Computed values

Crystal; Symmetry; Case; Theory; Remark; Result
monocation [Sn(NH₃)₂(OH)(H₂O)]⁺ in water solution; -; distorted seesaw, singlet; B3LYP-D4/C-PCM with no outer waters; -; "shortest bond length from Sn to ammonia 2.347 Å; longest bond length from Sn to ammonia 2.384 Å; Sn–O(hydroxo) bond length 2.087 Å; tin–water bond length 2.786 Å"
aqueous hydrolysis of the silicon model compound Si(OH)F₂-SiH₃ at the Si-Si bond; -; 3 further explicit waters, in pure water, an alternative to the lowest path found, associative path; DLPNO-CCSD(T)/CBS//B3LYP-D4 plus ωB97M-V/SMD solvation; this method missed its lab check; free energy of activation ΔG_act (25 °C, max. rise from reactants or any prior minimum) 112.4 kJ/mol
hydrogenated amorphous silicon (a-Si:H) containing 10% hydrogen (H₁₂Si₁₀₈ supercell); -; reaction Si-Si + H2O → Si-OH + H-Si of one molecule with one Si-Si bond, at one 2.37 Å bond picked as typical, with the attacked Si bonded to 4 Si, and the leaving Si to 4 Si at angles of 90°, 96° and 116° to the bond; r²SCAN+rVV10; "a learned potential made the glass; some cells of the glass have a lower form; the highest of 2 saddles; a higher saddle may lie on the way"; change in zero-point energy from the isolated gas molecule and empty glass to the transition state 0.04 eV
Si₂Ti; No. 70; N bound to the Si vacancy, N next to 1 Si and 3 Ti; r2SCAN; -; "q_Bader(N) -1.76 e; Bader atomic volume of nitrogen 12.9 Å3"
MoOF adsorbate on Mo(321); -; -; rev-vdW-DF2; -; "shortest bond from adsorbate Mo to surface Mo 2.48 Å; shortest F–Mo bond length between adsorbate and surface 2.21 Å; shortest O–Mo bond length between adsorbate and surface 2.02 Å; Mo-F bond length of the adsorbed species 2.02 Å; Mo-O bond length of the adsorbed species 1.98 Å"
Rh; Fm-3m; r2SCAN structure; PBEsol; -; ρ₀λ figure of merit in the constant-mean-free-path approximation 3.25 ×10⁻¹⁶ Ω m²
H₃O⁺-assisted cleavage of the Ge–O bond by HF in water for the Ge(OH)₂F-OGe(OH)₃ cluster model of GeO₂; -; 3 further explicit waters, etchant at 1 mol/L, its parts already together, associative path; r²SCAN-D4/SMD//B3LYP-D4; this method missed its lab check; "relative Gibbs energy of the pre-reactive complex (25 °C, separated reactants as zero) 6.9 kJ/mol; ΔG of TS1 for Ge-F bond formation at 25 °C with respect to the separate reactants 20.9 kJ/mol; G(first intermediate, adduct) − G(separated reactants) at 25 °C -1.6 kJ/mol; G_rel of the 2nd TS (H transfer, 25 °C, reference: reactants at infinite separation) -2.7 kJ/mol; Gibbs free energy of the second intermediate (adduct) relative to the separated reactants at 25 °C -0.4 kJ/mol; free energy of the product complex with respect to the isolated reactants at 25 °C -8.3 kJ/mol"
aqueous cleavage of the Si-N bond of Si(OH)-NH at a corner of the cage Si4(NH)6, whose other corners bear H (a cluster model of silicon nitride) by water; -; 3 further explicit waters, in pure water, direct path with no adduct; B3LYP-D4/C-PCM; "this method missed its lab check; ωB97M-V's Si-N barriers are far below those from measured etch rates"; Gibbs free energy rise ΔG (25 °C, between the two barrier-defining points of ωB97M-V) 44.4 kJ/mol
second intermediate in the aqueous cleavage of the Ge-Si bond of Ge(OSiH3)3-SiH3 (a cluster model of SiGe under its native oxide) by HF2⁻; -; "3 further explicit waters, etchant at 1 mol/L, associative path; at this point: adduct"; ωB97M-V/SMD//B3LYP-D4; -; "Wiberg bond order (WBO) of the germanium–silicon bond to the leaving group 0.87; IAO net charge q(Ge) of the central atom 1.37 e; charge of the departing Si atom in the intrinsic atomic orbital basis 0.35 e"
near-interface Si dangling bond with three C back-bonds at Al₂O₃/4H-SiC(0001); -; 0.8 Å into the 4H-SiC from interface 1, the Si face, (0001), of 4H-SiC against Al2O3, total charge 0, reaction: Si• + HF → Si-F + H; r²SCAN+rVV10; "one path at one site in one model; not checked against measurements"; "E_IS − E(DB⁰) − E(HF, gas) -0.63 eV; final-state energy on the reaction path, measured from the unreacted neutral dangling bond and isolated HF -0.50 eV; reaction energy for infinitely separated reactants and products -0.83 eV"
AlCu; No. 12; off-center substitutional F at the Al site, the 2d Al site, cell with β = 125°; r2SCAN; not checked against measurements; "formation energy relative to the most stable F site in the extreme Cu-rich limit, where a native defect has zero formation energy 0.83 eV; formation energy relative to the most stable F site in the extreme Al-rich limit, where a native defect has zero formation energy 1.73 eV; ΔE_f relative to the most stable F site (midpoint chemical potentials) 1.28 eV"
AlN; No. 186; wurtzite structure, in compression along [0001], other stresses relaxed; r2SCAN; -; "volumetric strain (expansion positive) under 9% compressive strain -4.4 %; volumetric strain (expansion positive) under 9.5% compressive strain -4.6 %; volumetric strain (expansion positive) under 10% compressive strain -4.7 %"
gas-phase dissociative electron attachment e⁻ + Me2S → CH3SCH2⁻ (rearranged) + H; -; parent molecule: dimethyl sulfide; r²SCAN-D4//ωB97X-D3(BJ); not checked against measurements; thermochemical reaction threshold ΔE(0 K) 1.70 eV
O vacancy near the interface of a-Al₂O₃ on In₂O₃(001) in the bixbyite (Ia-3) structure; -; 1.9 Å into the amorphous Al2O3 from interface 2, at a site bonded to 3 Al, Fermi level at the VBM of bixbyite In2O3, against O2 molecules; HISS; "one site in one model; a lower structure may be missing; not checked against measurements"; ΔE_f, charge state +2 -3.99 eV
zinc-blende GeSi; -; fluorine interstitial defect (Fᵢ), ordered model, charge -1, no free-carrier scattering, 1e20 defects/cm³; PBEsol (partly with r²SCAN force constants) + T-matrix and Boltzmann transport; "the same calculation in r2SCAN missed its lab check on dopants that give free carriers; the real, disordered material conducts heat much less well"; "mean phonon-defect scattering rate τ⁻¹ at a frequency of 0.5 THz 0.0057 ns⁻¹; mean phonon-defect scattering rate τ⁻¹ at a frequency of 1 THz 0.11 ns⁻¹; mean phonon-defect scattering rate τ⁻¹ at a frequency of 1.5 THz 0.74 ns⁻¹; mean phonon-defect scattering rate τ⁻¹ at a frequency of 2 THz 7.0 ns⁻¹; mean phonon-defect scattering rate τ⁻¹ at a frequency of 3 THz 46 ns⁻¹; mean phonon-defect scattering rate τ⁻¹ at a frequency of 4 THz 27 ns⁻¹"
Ta in place of Hf paired with N in place of O at the 180° domain wall on (010) in polar orthorhombic (Pca21) Hf0.5Zr0.5O2; -; with the tetragonal pattern kept and the polar layers in register, cations ordered in planes that alternate along c, charge 0, defect at (0, 0, 0) and (0.25, -0.25, 0.25) of the non-polar parent's cell, 3-fold O site, one defect per 53 Å² of wall; r²SCAN+rVV10; "not checked against measurements; the wall slides freely from some places"; domain-wall binding energy of the defect (positive = bound) 0.138 eV